Computed values

r2SCAN+rVV10 gives the reaction SbH3(g) → SbH2* + H* (dissociative adsorption; SbH2 goes to the In atom and H to the As atom) at two bonded surface atoms (bare In and bare As) on bare InAs(110) surface (1.57 nm² surface cell) a d(Sb–In) at the TS (bond formed) of 3.02 angstrom, a d(H–As) at the TS (bond formed) of 1.89 angstrom, a R(Sb-H) in the transition-state geometry, bond broken of 2.21 angstrom and a lower limit of the transition-state imaginary frequency of 710 cm^-1.